Within Boltzmann transport at a constant relaxation time (r2SCAN's bands fitted to HSE06's, with spin-orbit coupling), β-HgS (No. 216) is found to have a peak power factor with electrons at 300 K for 10 fs of 0.8 μW/(cm K²), a peak power factor with electrons at 300 K for 10 fs along the best axis of 0.8 μW/(cm K²), a peak power factor with holes at 300 K for 10 fs of 13.2 μW/(cm K²), a peak power factor with holes at 300 K for 10 fs along the best axis of 13.2 μW/(cm K²), a conductivity mass with 10²⁰ holes per cm³ at 300 K of 0.73 mₑ and a Seebeck coefficient with 10²⁰ holes per cm³ at 300 K from the bands alone of 178 μV/K.